lone Mo adatom on the Ir-alloyed Cu(100) surface, with Ir in 25% of top-layer sites | r2SCAN+rVV10 (remark: not checked against measurements; a lower route may have been missed; the adatom is metastable, as it's lower once it enters or rearranges the surface; functionals disagree on its spin; the added element's arrangement is assumed) | E_a for hopping along the fast-diffusion direction 0.927 eV | adatom–substrate atom exchange barrier 0.443 eV